Computed values

r²SCAN run on L12 Pt3Sn, (001) biaxial strain, ε = +1% finished: crystal density = 17.79 g cm⁻³, mean nearest-neighbour (NN) spacing = 2.843 angstrom, shortest Pt–X distance (X in the first shell) = 2.843 angstrom, maximum first-shell bond length around platinum = 2.875 angstrom, ε_⊥ (normal to the (001) plane) = -1.253 %
GGA-PBEsol run on trigonal In3P2As in P3m1 finished: crystal density = 5.060 g cm⁻³, mean nearest-neighbour (NN) spacing = 2.560 angstrom, lattice parameter a = 4.207 angstrom, length of lattice vector c = 10.31 angstrom, In-site bond length averaged over the 4 nearest neighbours = 2.577 angstrom
r²SCAN run on MgHgPb2As3P in P1 finished: crystal density = 6.431 g cm⁻³, mean nearest-neighbour (NN) spacing = 2.597 angstrom, lattice parameter a = 6.111 angstrom, b = 6.170 angstrom, length of lattice vector c = 7.496 angstrom, Pb-site bond length averaged over the 4 nearest neighbours = 2.699 angstrom
r²SCAN run on monoclinic K3Tl2InO6 in C2/m finished: crystal density = 6.666 g cm⁻³, mean nearest-neighbour (NN) spacing = 2.359 angstrom, lattice parameter a = 5.893 angstrom, b = 10.21 angstrom, length of lattice vector c = 6.412 angstrom, lattice parameter β (conventional cell) = 107.8 deg
HSE06 run on CsRb2Ir3O6 in Cm finished: crystal density = 9.453 g cm⁻³, mean nearest-neighbour (NN) spacing = 2.260 angstrom, lattice parameter a = 5.690 angstrom, b = 9.856 angstrom, length of lattice vector c = 6.405 angstrom, lattice parameter β (conventional cell) = 107.2 deg
r²SCAN run on triclinic AgCuCdGeSe3S in P1 finished: crystal density = 5.462 g cm⁻³, mean nearest-neighbour (NN) spacing = 2.382 angstrom, lattice parameter a = 5.800 angstrom, b = 5.830 angstrom, length of lattice vector c = 6.930 angstrom, average distance between Se and its 4 nearest neighbours = 2.531 angstrom
HSE06 run on rhombohedral Na2AgRhCl6 in R3 finished: crystal density = 3.053 g cm⁻³, mean nearest-neighbour (NN) spacing = 2.472 angstrom, lattice parameter a = 6.722 angstrom, length of lattice vector c = 19.58 angstrom, Ag-site bond length averaged over the 6 nearest neighbours = 2.814 angstrom
r²SCAN run on tetragonal AlSc3Ru2 in P4/mmm finished: crystal density = 5.787 g cm⁻³, mean nearest-neighbour (NN) spacing = 2.773 angstrom, lattice parameter a = 3.264 angstrom, length of lattice vector c = 9.805 angstrom, Al-site bond length averaged over the 12 nearest neighbours = 3.057 angstrom